## TiPtNiZn (space group I-4m2)
DFT (PBEsol) results
remark: doubtful: the average over energy may be far from the value at the Fermi level itself, and can even change the other way
mean density of states in a window of roughly ±0.2 eV centred on EF: 0.645 states/eV per atom